Computed values

We ran DFT-r2SCAN on CsMnO<sub>4</sub> [No. 62] and found that its E<sub>form</sub> is -1.60 eV/atom.

When Li<sub>2</sub>Ni<sub>3</sub>O<sub>8</sub>Ru [No. 8] is calculated with r²SCAN+U, the E<sub>form</sub> is -1.28 eV/atom.

We ran DFT-r2SCAN on FeSe<sub>4</sub>Zn<sub>3</sub> [No. 115] and found that its E<sub>form</sub> is -0.71 eV/atom.

We ran DFT-r2SCAN on AsSb<sub>2</sub>Zr<sub>6</sub> [No. 189] and found that its E<sub>form</sub> is -0.84 eV/atom.

When CrSeI [F-43m] is calculated with DFT-r2SCAN, the E<sub>form</sub> is -0.74 eV/atom.

We ran r²SCAN+U on NiTiF6 [P-31c] and found that its E<sub>form</sub> is -3.14 eV/atom.

When LaBe2P2 [I4/mmm] is calculated with DFT-r2SCAN, the E<sub>form</sub> is -0.86 eV/atom.

We ran DFT-PBE on MoN<sub>4</sub>Nb<sub>2</sub>Ti [No. 166] and found that its E<sub>form</sub> is -1.06 eV/atom.